DFT results

KMoO3F (space group P-6m2, No. 187) was studied in HSE06, where its calculated energy gap equals 5.4 eV.
Within PBEsol, BaMgAl2Si (space group I4mm, No. 107) is found to have an electrical resistivity at 300 K of 61 micro-ohm cm.